- Au2CuAgIn4Te8 (Amm2): DFT (r2SCAN) energy of mixing from AuCuIn2Te4 and AuAgIn2Te4 in the I-42m structure 2.503 meV/atom